First-principles data

CuPt-ordered In$_{0.5}$Ga$_{0.5}$Sb (11$\bar{2}$0) (R3m, rhombohedral), 9.1 Å thick film; HSEsol; electron affinity (EA) 3.9 eV
diamond-cubic Ge (Fd-3m), (001) surface, 21.3 Å film, hydrogen-capped; PBEsol; electron affinity (EA) 3.9 eV